DFT results

cubic Co28Al (I-43m, #217) was studied in DFT (r2SCAN), where its max. atomic moment equals 1.97 Bohr magnetons, its μ_0M_s equals 1.84 T, its Fermi-level spin polarization magnitude equals 56 % and its ferromagnetic stabilization energy relative to the lowest competing magnetic order equals 127 meV per magnetic atom. monoclinic V2W8Mo2O35 (C2, #5) was studied in G0W0@r²SCAN, where its calculated G0W0 band gap equals 3.24 eV. AcAlN2 (Pmmn) was studied in DFT (r2SCAN), where its bulk modulus B_0 equals 160 GPa. In experiments on Ta (bcc, Im-3m), the bulk modulus is 196.3 GPa (polycrystal, 298 K). beta-Ta (P42/mnm) was studied in DFT (PBEsol), where its bulk modulus B_0 equals 207 GPa. Within DFT (r2SCAN), orthorhombic Hf3RhB4 (Pmmm, #47) is found to have an atomic volume of 12 Å³/atom. Within DFT (r2SCAN), tetragonal Pr2TcO5 (I4/m, #87) is found to have a bulk modulus B_0 of 152 GPa. 6H-barium germanate was studied in DFT (r2SCAN), where its atomic volume equals 12 Å³/atom. Within r²SCAN+rVV10, a neutral O vacancy (V_O) in monoclinic Li2C5O5·2H2O (C2/c, #15) (μ_O at the O-rich limit) is found to have a ΔE_f of 3.9 eV. The (011) surface of Nd2Ni2Al (Immm) (no spin) was studied in DFT (r2SCAN), where its surface energy per unit area equals 1.1 J/m^2. Within r²SCAN+rVV10, KTlTe2 (I4/mcm) is found to have a bulk modulus B_0 of 21 GPa. monoclinic thulium niobate was studied in DFT (r2SCAN) (remark: 4f moments left out), where its net magnetization equals 0.0 μB per atom. Within DFT (r2SCAN), tetragonal Ag2BeSnS4 (I-4, #82) is found to have an atomic volume of 21 Å³/atom. Cs2Mg2PtTiSb2O12 (P-1) was studied in DFT (r2SCAN), where its average surface energy of the equilibrium crystal shape equals 0.68 J/m^2, its fraction of the Wulff shape covered by the predominant {hkl} family equals 27 %, its flatness of the Wulff construction equals 1.04, its elongation of the Wulff shape equals 2.27 and its formation energy ΔE_f for a 5 nm crystallite equals -1.953 eV/atom. Within DFT (PBEsol), Nb3Sn2C2 (R-3m) is found to have an atomic volume of 15 Å³/atom. triclinic CdAl3PbAs5 (P1, #1) was studied in r²SCAN+rVV10, where its E_f equals -0.4 eV/atom. Within DFT (r2SCAN), monoclinic Rb2HfO2(O2) (C2/c, #15) is found to have a self-trapping energy for holes of 1.38 eV, a STH level depth of 2.87 eV and an O-centered hole polaron level depth of 2.87 eV. Within r²SCAN+rVV10, tetragonal ScO(NO3) (I4/m, #87) is found to have an atomic volume of 12 Å³/atom. Within DFT (r2SCAN), hexagonal WPd3(21-31) surface (P6_3/mmc, #194) is found to have a surface energy per unit area of 2.0 J/m^2. The (001) surface of Pr3Cu4Sn4 (Immm) was studied in DFT (r2SCAN), where its surface energy per unit area equals 1.2 J/m^2. KYGeO4 (Pnma) was studied in hybrid DFT (HSE06), where its calculated E_gap equals 5.7 eV. Within DFT (r2SCAN), Rb3Pd9Ge4Si2 (Cm) is found to have an atomic volume of 19 Å³/atom. monoclinic LiMgAl3TiSi2O12 (P2_1, #4) was studied in DFT (r2SCAN), where its atomic volume equals 11 Å³/atom. Within r²SCAN+rVV10, monoclinic GaAlSe3(100) surface (C2/m, #12) is found to have a surface energy per unit area of 0.1 J/m^2. Within r²SCAN+D4, monoclinic TiGe4Te5 (Cm, #8) is found to have an atomic volume of 27 Å³/atom. Within r²SCANh, triclinic NiIn14Ge6S28 (P-1, #2) (remark: the magnetic order is undecided) is found to have a max. atomic moment of 1.57 Bohr magnetons and a μ_0M_s of 0.02 T. In experiments on TlCl3 (YCl3 type, C2/m), the formation enthalpy is -315 kJ/mol. rhombohedral TlCl3 (thallium(III) chloride) (R-3c, #167) was studied in r²SCAN+rVV10, where its E_f equals -0.9 eV/atom. Within DFT (PBEsol), orthorhombic LiGdSiO4 (Pnma, #62) (compare: structure) is found to have a PBEsol equilibrium volume of 12.16 Å³/atom, an E_f (PBEsol) of -3.023 eV/atom and a largest magnetic moment on any atom in GGA-PBEsol of 6.78 Bohr magnetons. Within DFT (r2SCAN), the (310) surface of RbTaO3 (Pm-3m) is found to have a surface energy per unit area of 0.8 J/m^2. TaIn (P4/nmm) was studied in DFT (r2SCAN), where its net magnetization equals 0.0 μB per atom. trigonal CdSb2O6(0001) surface (P-31m, #162) was studied in DFT (r2SCAN), where its surface energy per unit area equals 0.7 J/m^2. Within r²SCAN+D4, the (100) surface of BiOF (Pbcm) is found to have a surface energy per unit area of 0.3 J/m^2. Within DFT (r2SCAN), chalcopyrite lithium indium diselenide is found to have an E_f of -1.1 eV/atom.